Computed values

[r²SCAN+rVV10] Mg/W co-substituted wurtzite AlN with cation-site fractions of 25% Mg and 8.33% W, stress-free, one quasi-random Al32Mg12W4N48 cell: mass density = 3.954 g/cm3, effective frequency of polar phonons polarised perpendicular to c = 584 cm^-1, effective polar phonon frequency along the c axis = 528 cm^-1
[r²SCAN+rVV10] P42/nmc tetragonal modification of Hf₀.₅Zr₀.₅O₂, clamped to the polar phase's (001) plane at -1% biaxial strain, in its own lowest orientation, one quasi-random Hf16Zr16O64 cell: mass density = 8.406 g/cm3, effective polar phonon frequency ω_eff = 196 cm^-1
[r²SCAN+rVV10] t-phase (P42/nmc) HfO₂ with Gd and Ti dopants on 6.25% and 3.12% of the cation sites and compensating vacancies on 1.56% of the O sublattice, stress-free, one quasi-random Hf29Gd2TiO63 cell: mass density = 10.231 g/cm3, effective polar phonon frequency ω_eff = 212 cm^-1
[DFT-PBEsol] TaN (Fm3̄m), randomly placed Cl atoms on N sites, 5.8 per 100 lattice sites, or 12% of the N sites (remark: the perfect host distorts too; the lattice partly rebuilt itself on relaxing; a cell changed shape, which a film might not allow): ρ = 14.2 g/cm3, ΔV/V0 vs. the defect-free crystal with equal site count (uncertainty ≥ 0.5 percentage points) = 10.2 %
[DFT-PBEsol] TiC (Fm-3m), randomly placed Cl atoms on C sites, 12.0 per 100 lattice sites, or 24% of the C sites: ρ = 4.86 g/cm3, ΔV/V0 vs. the defect-free crystal with equal site count (uncertainty ≥ 0.5 percentage points) = 12.9 %
[r²SCAN+rVV10] Li/Ti co-substituted wurtzite GaN with cation-site fractions of 4.17% Li and 8.33% Ti, stress-free, one quasi-random Ga42Ti4Li2N48 cell: mass density = 5.784 g/cm3, effective frequency of polar phonons polarised perpendicular to c = 546 cm^-1, effective polar phonon frequency along the c axis = 518 cm^-1
[rev-vdW-DF2] solid Y(C5Me5)2(allyl), molecular crystal, space group P21/c, 4 formula units per primitive cell: ρ = 1.284 g/cm3, lattice constant along the unique axis = 17.413 Å
[r²SCAN+rVV10] wurtzite Al₀.₆₇Sc₀.₃₃N in which Ti replaces 8.33% of the cations and C replaces 8.33% of the anions, stress-free, one quasi-random Al28Sc16Ti4C4N44 cell: mass density = 3.448 g/cm3, effective frequency of polar phonons polarised perpendicular to c = 606 cm^-1, effective polar phonon frequency along the c axis = 461 cm^-1
[r²SCAN+rVV10] Y-doped wurtzite Al₀.₇₅Sc₀.₂₅N with Y on 8.33% of cation sites, (0001) film at +2% biaxial strain, one quasi-random Al32Sc12Y4N48 cell: mass density = 3.525 g/cm3, effective frequency of polar phonons polarised perpendicular to c = 571 cm^-1, effective polar phonon frequency along the c axis = 442 cm^-1
[r²SCAN+rVV10] polar orthorhombic (Pca21) Hf0.5Zr0.5O2 with Al on 6.25% of the cation sites and compensating vacancies on 1.56% of the O sites, (111) film at 0% biaxial strain, one quasi-random Hf15Zr15Al2O63 cell: mass density = 7.982 g/cm3, effective polar phonon frequency ω_eff = 287 cm^-1
[r²SCAN+rVV10] polar orthorhombic (Pca21) Hf0.5Zr0.5O2 with S on 6.25% of the anion sites, stress-free, one quasi-random Hf16Zr16O60S4 cell: mass density = 8.110 g/cm3, effective polar phonon frequency ω_eff = 286 cm^-1
[DFT-PBEsol] amorphous Ru80B20, melt-quenched (remark: a learned potential made the glass): mass density = 11.3 g/cm3